Simulation summary

Q: What does DFT (r2SCAN) give for cubic Mg₃NiO₄ (space group No. 221) (+3% [110] uniaxial strain)?
A: The highest Γ-point phonon frequency of the simulation cell is 564.9 cm⁻¹, the highest spin moment of any atom is 1.577 μB, the E(ε) − E(0) is 7.704 meV atom⁻¹ and the axial stress under uniaxial loading (tensile positive) is 8.781 GPa.

Q: What does DFT (r2SCAN) give for Cd2SnGeAs4 (space group I-4)?
A: The highest Γ-point phonon frequency of the simulation cell is 251.8 cm⁻¹ and the formation energy referenced to the I-42d phases of CdSnAs₂ and CdGeAs₂ is 3.342 meV atom⁻¹.

Q: What does hybrid DFT (HSE06) give for LaPbS2Cl (space group P21/m)?
A: The highest Γ-point phonon frequency of the simulation cell is 280.8 cm⁻¹.

Task: estimate the DFT (r2SCAN) result for seifertite (SiO2) (space group Pbcn).
Answer: highest Γ-point phonon frequency of the simulation cell 933.0 cm⁻¹

Task: estimate the r2SCAN+D3(BJ) result for rhombohedral Sc₃GaO₆ (space group No. 148).
Answer: highest Γ-point phonon frequency of the simulation cell 701.5 cm⁻¹

Task: estimate the PET-OMat-S (machine-learned potential) result for monoclinic BaMnSO (space group No. 11) ((010) in-plane biaxial strain of +2%, no out-of-plane cell relaxation).
Answer: highest Γ-point phonon frequency of the simulation cell 586.0 cm⁻¹, E(ε) − E(0) 6.995 meV atom⁻¹ and mean in-plane stress σ∥ (positive = tensile) 2.458 GPa

Task: estimate the SevenNet-0 (machine-learned potential) result for tetragonal Y₆Co₄NiPd (space group No. 139).
Answer: highest Γ-point phonon frequency of the simulation cell 187.4 cm⁻¹ and formation energy referenced to the P4/mmm phases of Y₃Co₂Ni and Y₃Co₂Pd 0.053 meV atom⁻¹

Q: What does SevenNet-0 (machine-learned potential) give for monoclinic Bi₂AlGaO₆ (space group No. 8)?
A: The highest Γ-point phonon frequency of the simulation cell is 703.6 cm⁻¹.

Task: estimate the hybrid DFT (HSE06) result for rhombohedral BaSr₂Sc₄O₉ (space group No. 166).
Answer: highest Γ-point phonon frequency of the simulation cell 759.5 cm⁻¹

Task: estimate the MACE-MPA-0 (machine-learned potential) result for cubic Cs₂NaAsCl₆ (space group No. 225).
Answer: highest Γ-point phonon frequency of the simulation cell 254.3 cm⁻¹

Q: What does hybrid DFT (HSE06) give for Zn5CdTe5Se (space group Cm)?
A: The highest Γ-point phonon frequency of the simulation cell is 191.9 cm⁻¹ and the formation energy referenced to the Cm phases of Cd₆Te₅Se and Zn₆Te₅Se is 10.77 meV atom⁻¹.

Q: What does PET-OMat-S (machine-learned potential) give for MgCdRh2Ge (space group Cm)?
A: The highest Γ-point phonon frequency of the simulation cell is 306.1 cm⁻¹ and the formation energy referenced to the Immm phases of Mg₂Rh₂Ge and Cd₂Rh₂Ge is -2.000 meV atom⁻¹.

Task: estimate the PET-OMAD-S+D3(BJ) (machine-learned potential) result for hexagonal ordered Mo₀.₅W₀.₅S₂ (space group No. 187).
Answer: highest Γ-point phonon frequency of the simulation cell 467.7 cm⁻¹

Q: What does PET-OMAD-S (machine-learned potential) give for tetragonal ZnZrBi (space group No. 129)?
A: The highest Γ-point phonon frequency of the simulation cell is 218.2 cm⁻¹.

Q: What does MACE-MPA-0 (machine-learned potential) give for triclinic ordered Ta₀.₂Nb₀.₈ (space group No. 2)?
A: The highest Γ-point phonon frequency of the simulation cell is 197.7 cm⁻¹.

Q: What does DFT-PBEsol give for BaZrAsPO8 (space group Cm)?
A: The highest Γ-point phonon frequency of the simulation cell is 1124 cm⁻¹.

Task: estimate the HSEsol result for MgCd3S4 (space group I-42m).
Answer: highest Γ-point phonon frequency of the simulation cell 346.0 cm⁻¹

Task: estimate the PET-OMat-S (machine-learned potential) result for orthorhombic Fe₃PdB₂ (space group No. 42).
Answer: highest Γ-point phonon frequency of the simulation cell 493.0 cm⁻¹

Task: estimate the DFT (r2SCAN) result for rhombohedral K₂PbSe₂O₈ (space group No. 166).
Answer: highest Γ-point phonon frequency of the simulation cell 897.4 cm⁻¹

Task: estimate the hybrid DFT (HSE06) result for KRb3Sr4BiAs3 (space group I4mm).
Answer: highest Γ-point phonon frequency of the simulation cell 161.0 cm⁻¹ and formation energy referenced to the I4mm phases of KRb₃Sr₄Bi₄ and KRb₃Sr₄As₄ 9.195 meV atom⁻¹

Task: estimate the r2SCAN+D3(BJ) result for monoclinic Se₂PtS₆ (space group No. 12).
Answer: highest Γ-point phonon frequency of the simulation cell 344.8 cm⁻¹

Task: estimate the PET-OMat-S (machine-learned potential) result for BaPdSi2Ge (space group Fmm2).
Answer: highest Γ-point phonon frequency of the simulation cell 315.8 cm⁻¹ and formation energy referenced to the I4mm phases of BaPdSi₃ and BaPdGe₃ 3.067 meV atom⁻¹

Task: estimate the r2SCAN+D3(BJ) result for monoclinic InSbSTe₂ (space group No. 12).
Answer: highest Γ-point phonon frequency of the simulation cell 242.4 cm⁻¹

Task: estimate the hybrid DFT (HSE06) result for SrZrO3 (space group P63/mmc).
Answer: highest Γ-point phonon frequency of the simulation cell 887.6 cm⁻¹